HSE06-D3(BJ)//r²SCAN+rVV10 gives the etch step (*O)2SiF2 + PF3(g) → (*O)SiF3 + *OPF2 (PF3 breaking the Si-O back bond; once the site has reacted with 1 HF) on amorphous SiO2 with 4.1 OH per nm² (at the Si that starts bonded to F at 1.57, F at 1.58, O at 1.60 and O at 1.61 Å, whose 1.61 Å bond breaks, 1.45 nm² cell) (remark: r2SCAN+rVV10 missed its lab check on barriers; one patch of a glass that a learned potential made; one site of one small amorphous model; the surface is metastable, as it has a lower form) an energy barrier from the adsorbed reactants to the transition state of 2.20 eV, a barrier height relative to the separated reactants of 1.62 eV, a reverse activation barrier of 1.88 eV and an effective barrier (largest energy rise from an earlier to a later state along the pathway) of 2.20 eV.